Sr3Zn8Ga3 (#12), neutral B interstitial, 28 atoms per supercell
functional: WC
density of states within about 0.4 eV of the Fermi energy: 0.396 states/eV per atom